{"compound": "W(110), with half a layer of O in threefold hollows (2×1)", "system": "C atom (in C2H5S; bonded to 3 H and C) of reacted EtSH (split into C2H5S (on W) and H (on W)), coverage 0.88 per nm²", "method": "r²SCAN ΔSCF on r²SCAN+rVV10 geometries", "remark": "its lab check passed, but had no case like this; other products may be lower", "C 1s core-level binding energy relative to E_F (calibrated against one experimental peak) [eV]": 284.87}
{"compound": "clean β-Si3N4(0001) slab", "system": "C atom (in C6H17N2Si; bonded to 3 H and N; C-N 1.49 Å) of reacted SiMe2(NMe2)2 (split into C6H17N2Si (on N and Si) and H (on N)), coverage 0.67 per nm²", "method": "PBEsol ΔSCF on r²SCAN+rVV10 geometries", "remark": "its lab check passed, but had no case like this; the surface is metastable, as it has a lower form; other products may be lower", "C 1s core-level binding energy (CLBE, from the surface's pre-adsorption vacuum level, aligned to one measured peak) [eV]": 290.67}
{"compound": "hydroxylated w-ZnO(10-10), 3.0 OH_t + 3.0 OH_b + 3.0 H2O per nm²", "system": "C atom (in C5H7O2; bonded to H and 2 C) of reacted acetylacetone (enol) (split into C5H7O2 (on Zn) and H (on O)), coverage 0.75 per nm²", "method": "r²SCAN ΔSCF on r²SCAN+rVV10 geometries", "remark": "other products may be lower", "C 1s core-level binding energy (CLBE, from the surface's pre-adsorption vacuum level, aligned to one measured peak) [eV]": 288.91}
{"compound": "bare Ru(0001) slab", "system": "C atom (bonded to 3 H and Si; one of 2 alike) of intact adsorbed SiMe2Cl2, coverage 0.99 per nm²", "method": "PBEsol ΔSCF on r²SCAN+rVV10 geometries", "remark": "its lab check passed, but had no case like this; at best metastable, as a reacted form is lower; the hole is probably overscreened in this small cell", "C 1s core-level binding energy relative to E_F (calibrated against one experimental peak) [eV]": 284.64}